Computed values

compound & case & method & remark & result \\
\hline
reaction Al(N(CH3)2)(CH3)2* → Al(CH3)2* + N(CH3)2* on Mo(111) & - & harmonic transition-state theory on r2SCAN+rVV10//rev-vdW-DF2 & the same calculation in rev-vdW-DF2 missed its lab check on barriers; only an estimate, as no saddle converged & log10 of the forward rate constant in s⁻¹ (200 °C) 7.0; log10 of the forward rate constant in s⁻¹ (300 °C) 8.1; log10 of the forward rate constant in s⁻¹ (400 °C) 8.9; log10 of the backward rate constant in s⁻¹ (300 °C, per site at unit coverages) 8.2; log10 of the reaction probability per collision from the gas (300 °C) 0.0 \\
the reaction CCHCH2CCCHCHC* → CCH2CHC* + CCHCHC* on Ru(0001) precovered with 2.0 CN per nm² & 1.02 nm² cell & harmonic transition-state theory on r2SCAN+rVV10//rev-vdW-DF2 & the same calculation in rev-vdW-DF2 missed its lab check on clean surfaces' barriers; close to its periodic image, so may depend on the cell's size & log10 of the forward rate constant in s⁻¹ (200 °C) 4.1; log10 of the forward rate constant in s⁻¹ (300 °C) 5.7; log10 of the forward rate constant in s⁻¹ (400 °C) 6.8; log10 of the backward rate constant in s⁻¹ (300 °C, per site at unit coverages) 0.6 \\